Calculated properties

[DFT-r2SCAN] Zr2S3 (P-31c): unit cell dimension a = 6.271 Å, unit-cell edge length c = 12.39 Å
[DFT-HSE06] Mn2Fe2PtNi (Amm2): magnetization M = 2.5 Bohr magnetons per atom
[HSEsol] NbMo5Pt2 (P-4m2), Pd substituting for Pt, 1 in 8: D(E) averaged from about 0.4 eV below to about 0.4 eV above EF = 0.721 states/eV per atom
[DFT-HSE06] Ti₂PdN (R3̄m), (112̄0) surface plane, 5.9 Å film: workfunction = 3.4 eV